Simulation summary

Formula; Method; Remark; Reaction energy (each species adsorbed separately) [eV]
H-transfer step from adsorbed SiH3 to the Ru(0001) surface, SiH3* → SiH2* + H*; rev-vdW-DF2; not checked against measurements; -0.15